ruthenium aluminide (Pm-3m), niobium atoms randomly occupying aluminum lattice sites, 2.8 per 100 lattice sites, or 6% of the Al sites by r²SCAN on PBEsol geometries → g(EF), electronic density of states per atom at the Fermi level 0.74 states/(eV atom)